| Compound | Symmetry | System | Method | Remark | Result |
|---|---|---|---|---|---|
| monoclinic SrCa2Al2 | C2/m, No. 12 | - | r²SCAN | - | nearest neighbours (Al–Al) 2.69 Å; nearest neighbours (Ca–Al) 3.16 Å; nearest neighbours (Sr–Al) 3.55 Å |
| monoclinic AcIrH4 | C2/c, No. 15 | - | r²SCAN shifted to the HSE06 gap+SOC | - | direct absorption at 589 nm 3.3 per μm |
| monoclinic SrCuOsO5 | C2/c, No. 15 | - | HSE06 | - | computed band gap 0.68 eV |
| tetragonal Li4UO5 | I4/m, No. 87 | O self-interstitial, in the growth regime where the defect forms most readily | r²SCAN with HSE06 band edges | - | formation energy with Fermi level at valence band top (charge +2) 1.40 eV |
| F-43m CdSe(111)A on R-3m Al4C3(0001) | - | - | r²SCAN+rVV10 | - | work of separation 0.53 J/m²; shortest distance across 2.71 Å; interface dipole 0.71 eV |
| orthorhombic BaIrGa3 | Imma, No. 74 | - | r²SCAN | - | quadrupole coupling size (Ir) 215 MHz; highest NQR line (Ir) 113 MHz |
| Bi(0001) on V-terminated V2AlC(0001) (211 MAX structure) | - | - | r²SCAN+rVV10 | - | work of adhesion (at most twice the metal's surface energy) 0.51 J/m² |
| orthorhombic NbMnP2 | Pnma, No. 62 | - | r²SCAN+SOC | - | magnetic anisotropy constant 0.081 MJ/m³; magnetic anisotropy energy 0.030 meV per magnetic atom |
| Bi2Te2S on PtSeS | - | - | r²SCAN+rVV10 with HSE06 band edges | - | electron barrier from the lower sheet into the upper -0.554 eV |
| monoclinic MnAu2Br6 | C2/c, No. 15 | gold-197 Mössbauer spectra | r²SCAN+rVV10 | - | quadrupole splitting (Au) 2.00 mm/s; field gradient Vzz (Au) 17.6 ×10²¹ V/m²; field gradient's asymmetry (Au) 0.67 |
| orthorhombic Mg3ZnO4 | Cmmm, No. 65 | Zn self-interstitial, in the growth regime where the defect forms most readily | r²SCAN with HSE06 band edges | further charges may be stable | formation energy with Fermi level at valence band top (charge +2) -1.00 eV |
| tetragonal Cr3Rh4Ir | I4/mmm, No. 139 | - | r²SCAN+SOC | - | magnetic anisotropy constant -4.19 MJ/m³; magnetic anisotropy energy -0.95 meV per magnetic atom |
| monoclinic Rb2SrP2O6 | C2/m, No. 12 | temperature: 300 K | r²SCAN | - | four phonon percent of heat carrying phonons scattering 14; tunnelling percent of conductivity 12 |
| orthorhombic FeTaO4 | Pnc2, No. 30 | - | r²SCAN+SOC | - | orbital moments (spins along a, Fe) 0.014 μB; orbital moments (spins along b, Fe) 0.012 μB |
| monoclinic Ti2Ni2IrPtGa2 | Pm, No. 6 | - | r²SCAN | - | mean Bader basin volume (Ti) 9.2 Å³; mean Bader basin volume (Ni) 12.7 Å³; mean Bader basin volume (Ir) 20.4 Å³; mean Bader basin volume (Pt) 20.3 Å³; mean Bader basin volume (Ga) 12.4 Å³ |
| Li2PaSnSe4 | P2/m | - | r²SCAN | - | electrons per atom (filled shells, Pa 6d) 2.4; electrons per atom (filled shells, Pa 5f) 1.8; band centre from the valence band top (filled shells, Pa 5f) -0.94 eV; electrons per atom (filled shells, Sn 5s) 1.9; band centre from the valence band top (filled shells, Sn 5s) -5.67 eV; electrons per atom (filled shells, Sn 5p) 1.6 |
| orthorhombic GaAl4Sb5 | Imm2, No. 44 | hole transport | HSE06+SOC | - | highest power factor over relaxation time (with a coefficient of at least 100 microvolt per K, 900 K) 32 ×10¹⁰ W/(m K² s) |
| hexagonal La6AgIn2 | P-62m, No. 189 | - | r²SCAN | - | field gradient Vzz (Ag) 11.9 ×10²¹ V/m²; field gradient's asymmetry (Ag) 0.12; field gradient Vzz (In) 17.4 ×10²¹ V/m²; field gradient's asymmetry (In) 0.07; quadrupole coupling size (In) 324 MHz; highest NQR line (In) 54.0 MHz |
| monoclinic Cr(O2)F2 | C2/m, No. 12 | - | HSE06 | - | computed band gap 2.73 eV |
| Cu(001) on K-terminated KMgF3(001) (cubic perovskite structure) | - | - | r²SCAN+rVV10 | - | spacing 2.94 Å |
| trigonal KBaZnF6 | P312, No. 149 | - | HSE06 | - | sizes of the largest moments within atomic spheres (Zn) 0.29 μB; sizes of the largest moments within atomic spheres (F) 0.12 μB |
| monoclinic PdAuGa2 | C2/m, No. 12 | - | r²SCAN | - | quadrupole coupling size (Au) 422 MHz; highest NQR line (Au) 228 MHz |
| orthorhombic SrNi2Ir | Pmmn, No. 59 | iridium-193 Mössbauer spectra | r²SCAN | - | quadrupole splitting (Ir) -2.02 mm/s; field gradient Vzz (Ir) -12.7 ×10²¹ V/m²; field gradient's asymmetry (Ir) 0.46 |
| hexagonal Zr6MnAu2 | P-62m, No. 189 | gold-197 Mössbauer spectra | r²SCAN | - | quadrupole splitting (Au) 3.25 mm/s; field gradient Vzz (Au) 30.7 ×10²¹ V/m²; field gradient's asymmetry (Au) 0.00 |
| tetragonal Mo2CrGe | P4_2/mmc, No. 131 | - | r²SCAN+SOC | - | magnetic anisotropy constant -0.22 MJ/m³; magnetic anisotropy energy -0.079 meV per magnetic atom |
| Mg2FeRh5Si2 | P4/mbm | - | r²SCAN+SOC | - | orbital moments (spins along c, Fe) 0.058 μB; orbital moments (spins along a, Fe) 0.053 μB |
| Ti6IrPd5 | Immm | - | r²SCAN | - | field gradient Vzz (Ir) -9.17 ×10²¹ V/m²; field gradient's asymmetry (Ir) 0.14; quadrupole coupling size (Ir) 181 MHz; highest NQR line (Ir) 90.7 MHz |
| wolframite-type MgMoO4 | - | (Mg_Mo + Mo_Mg) defect complex, charge: 0 | r²SCAN | - | energy to exchange two nearby atoms 3.88 eV |
| La8RuRhIr2 | P2/m | 193Ir Mössbauer spectrum | r²SCAN | - | quadrupole splitting (Ir) 2.04 mm/s; field gradient Vzz (Ir) 12.2 ×10²¹ V/m²; field gradient's asymmetry (Ir) 0.72 |
| monoclinic FePd8Pt2 | C2/m, No. 12 | - | r²SCAN | - | field gradient Vzz (Pt) -3.40 ×10²¹ V/m²; field gradient's asymmetry (Pt) 0.08 |
| SmAuAs2 | Pnma | - | r²SCAN | - | field gradient Vzz (Au) 12.0 ×10²¹ V/m²; field gradient's asymmetry (Au) 0.08; quadrupole coupling size (Au) 159 MHz; highest NQR line (Au) 79.4 MHz |
| rhombohedral La3Ni8Rh | R-3m, No. 166 | - | r²SCAN+SOC | - | magnetic anisotropy constant 0.12 MJ/m³; magnetic anisotropy energy 0.017 meV per magnetic atom |